DFT-PBEsol run on ScTiP2 [R-3m] finished: enthalpy of formation = -1.38 eV atom⁻¹
r2SCAN+SOC run on Ta₅NbN₆ [No. 139] finished: enthalpy of formation = -0.82 eV atom⁻¹
MS1 run on V₂CSn MAX phase (remark: doubtful: it includes the strain energy of another functional's geometry) finished: enthalpy of formation = -0.36 eV atom⁻¹
PBEsol+D3(BJ) run on Al₈As₅Sb₃ [No. 160] (remark: doubtful: it includes the strain energy of another functional's geometry) finished: enthalpy of formation = -0.19 eV atom⁻¹
PET-OMat-S (machine-learned potential) run on ZrTi₂Pd₃Si₃ [No. 156] finished: enthalpy of formation = -0.68 eV atom⁻¹
hybrid DFT (HSE06) run on Sc₄As₃Se [No. 65] finished: enthalpy of formation = -1.70 eV atom⁻¹
mBEEF run on CuMn2SnO6 [R3] (remark: doubtful: it includes the strain energy of another functional's geometry) finished: enthalpy of formation = -1.63 eV atom⁻¹
rMS-RPBEl run on ZrCu₂Zn [No. 225] finished: enthalpy of formation = -0.26 eV atom⁻¹